DFT results

Formula	Case	Functional	Remark	Energy gain upon attaching an isolated fluorine atom with the electron chemical potential at the VBM of InP [eV]	F removal energy referenced to the free atom at E_F = (E_c + E_v)/2 of InP (positive if bound) [eV]
interfacial In dangling bond backed by two P and one O, with F added, in Al2O3 on In-terminated InP(001)	0.4 Å into the InP from interface 1, its upper cation-terminated (001) face against Al2O3	HSE	one site in one model; includes a wider rearrangement of the stack; the site was built around H, so may be tight; a lower structure may be missing; the passivant also bonds to other atoms; not checked against measurements	3.75	4.42